First-principles data

In-Ga-Zn oxide (amorphous, 1:3:6 metal atomic ratio), In atom (with a share of the trapped electrons; neighbours O at 2.09, 2.13, 2.31 and 2.32 Å; nearest metal Zn at 2.60 Å; 4.65 Å from the defect) at interstitial H (charge -1; as a hydroxyl; nearest metals Zn at 2.4 Å, Zn at 2.5 Å, Zn at 2.6 Å, Ga at 2.6 Å and Zn at 3.0 Å) by HSE06 on r2SCAN geometries (remark: such values missed their lab check, which had only other elements; a learned potential made the glass; metals trap two of the electrons, and in HSE06 such forms are almost never as stable as charge +1; includes a lasting rearrangement of the glass) -> quadrupole coupling constant C_Q of ¹¹⁵In -419 MHz, electric field gradient asymmetry parameter 0.04
amorphous In-Zn oxide (In:Zn = 5:1), In atom (bonded to 5 O at 2.02 to 2.29 Å), defect-free, quenched sample 2 by r²SCAN (remark: such values missed their lab check, which had only other elements; a learned potential made the glass) -> quadrupole coupling constant C_Q of ¹¹⁵In -414 MHz, electric field gradient asymmetry parameter 0.70